First-principles data

HSE06 hybrid DFT gives InSbS (C2/m) a calculated electronic band gap of 1.41 eV.